{"compound": "tetragonal intermetallic Ta₈Cu", "space_group": "#139", "method": "optPBE-vdW", "computed E_gap [eV]": 0.00}
{"compound": "triclinic GaInS₃TeZn", "space_group": "#1", "method": "r2SCAN+D3(BJ)", "computed E_gap [eV]": 1.77}